{"compound": "anatase-type SnO2", "space_group": "I41/amd", "method": "SevenNet-l3i5 (machine-learned potential)", "ΔE (vs. Cc phase) [meV per atom]": -291.5}